Simulation summary

GGA-PBEsol gives monoclinic ZrHf4C5 (1 1 0) (space group #12) (t_film = 6.2 Å) a surface energy of 3.81 J/m2.
WC predicts that monoclinic ZnPdSr2Si6 (0 1 0) (space group #8) (t_film = 8.8 Å) has a work function of 3.40 eV.
LDA predicts that hafnium-site bismuth (Bi_{Hf}) (site 2 of 2) in monoclinic TiHf4Se10 (space group #12) (25% Bi doping) has a density of states within about 0.4 eV of the Fermi level of 0.226 states/eV per atom.
GGA-PBE predicts that bismuth-site germanium (Ge_{Bi}) (site 2 of 2) in tetragonal Bi3Ga4Sb (space group #107) (1-in-12 replacement) has a substitution energy of 0.42 eV.
Stillinger-Weber (force field) gives rhombohedral Zn3Hg2S4Se (space group #160) an elastic constant C44 of 26.83 GPa, a Poisson's ratio (Hill average) of 0.337, a longitudinal speed of sound in a polycrystal of 4.501 km/s, a transverse speed of sound in a polycrystal of 2.235 km/s and an elastic Debye temperature of 264.4 K.
GGA-PBE gives MnP-type NiSi (0 0 1) (space group #62) (t_film = 5.6 Å) a work function of 4.29 eV. In the lab, NiSi (Pnma) shows a work function of 4.82 eV.
revPBE predicts that orthorhombic CoB (0 0 1) (space group #62) (t_film = 7.8 Å) has a calculated band gap of 0.00 eV. When bulk CoB (Pnma) is measured, the band gap is 0 eV (a metal, no gap).
GGA-PBEsol gives AlB2-type YB2 (11-20) (t_film = 9.8 Å) a work function of 3.04 eV.
GGA-PBEsol predicts that trigonal NbTiC (11-20) (space group #156) (t_film = 4.6 Å) has a mean distance to the nearest neighbour of 2.037 Å, a distance between the film's outermost nuclei of 2.954 Å and a shortest distance between two atoms of 2.006 Å.
GGA-PBE gives trigonal Al3SbAs2 (11-20) (space group #156) (t_film = 6.3 Å) an electron affinity of 4.96 eV.
GGA-PBE predicts that Mg substituting for Al in ScAlO3 (space group R3c) (1 in 8) has a net spin moment of the cell of 0.968 μB and a largest spin moment on one atom of 0.062 μB.
r²SCAN gives oxygen-site phosphorus (P_{O}) (site 2 of 6) in monoclinic Zn6CdMgO8 (space group #8) (1-in-16 replacement) (remark: doubtful) a net spin moment of the cell of 0.333 μB and a largest spin moment on one atom of 0.092 μB.
r²SCAN gives tetragonal GaAl3Te4 (space group #121) a formation energy of -0.12 eV/atom.
PW91 predicts that a slab model of the (11-20) surface of Al2Ga3Sb5 (slab thickness ca. 9 Å, Miller indices {110} in the underlying cubic lattice, P substitution at the outermost Sb positions) has an electron affinity of 4.39 eV.
GGA-PBE predicts that the (010) surface of marcasite FeTe2 (space group Pnnm) (15.6 Å film) (remark: doubtful) has a density of states at the Fermi level of 0.522 states/eV per atom.
r²SCAN+D3(BJ) predicts that monoclinic Sb6SSe2Te6 (space group #8) (remark: doubtful: it includes the strain energy of another functional's geometry) has a formation energy of -0.16 eV/atom.